First-principles data

zinc-blende aluminum monophosphide [F-43m] by r²SCAN (remark: without LO-TO splitting) -> maximum zone-center phonon frequency (no LO-TO splitting) 439 cm-1; vs experiment: zone-centre TO phonon = 54.6 meV (300 K)
Ru<sub>2</sub>B<sub>3</sub> [P6<sub>3</sub>/mmc], biaxial ε<sub>∥</sub> = -1%, (0001) plane by GGA-PBEsol -> density of states N(E) averaged over approximately E<sub>F</sub> ± 0.2 eV 0.207 states/eV per atom, strain energy 3.728 meV/atom, mean in-plane stress σ<sub>∥</sub> (positive = tensile) -6.682 GPa
Pb<sub>2</sub>SO<sub>5</sub> [C2/m] by LAK -> formation enthalpy -1.7 eV per atom; vs experiment: formation enthalpy = -1182 kJ/mol (lanarkite, 298 K)
LaYCu<sub>2</sub>Sb<sub>4</sub> [P4mm], biaxial ε<sub>∥</sub> = -1.2%, (110) plane by SevenNet-l3i5 (machine-learned potential) -> strain energy 2.070 meV/atom, mean in-plane stress σ<sub>∥</sub> (positive = tensile) -1.170 GPa
hcp gold [P6<sub>3</sub>/mmc], biaxial ε<sub>∥</sub> = -0.5%, (11-20) plane by optB88-vdW -> calculated bandgap 0.0 eV; vs experiment: unstrained Au (phase not stated): band gap = 0 eV (a metal, no gap)
Sc<sub>2</sub>GaBN<sub>4</sub> [Imm2] by GGA-PBE (remark: doubtful: it includes the strain energy of another functional's geometry) -> formation enthalpy -0.7 eV per atom
Al<sub>2</sub>PSb [R3m] by PBE+D3(BJ) (remark: without LO-TO splitting) -> maximum zone-center phonon frequency (no LO-TO splitting) 420 cm-1
zinc silicon nitride [R3m], biaxial ε<sub>∥</sub> = +1.6%, (0001) plane by PBE+D2 -> calculated bandgap 0.6 eV